Computed values

Crystal  Case  Functional  Remark  q(EF = E_VBM), a-InGaZnO4 [e]  Most stable charge state when EF lies at the CBM of a-InGaZnO4 [e]
interstitial O near the a-SiO2/a-InGaZnO4 interface  1.7 Å into the amorphous InGaZnO4 from interface 2, bonded to 1 O at charge +2, bonded to 1 Ga + 1 In + 1 Zn at charge -2  HISS  one site in one model; shallow levels aren't counted  2  -2
an O vacancy with added N near the interface of amorphous Al2O3 on amorphous InGaZnO4  0.2 Å into the amorphous InGaZnO4 from interface 1  HSE06 hybrid DFT  one site in one model; shallow levels aren't counted; includes a wider rearrangement of the stack  4  -1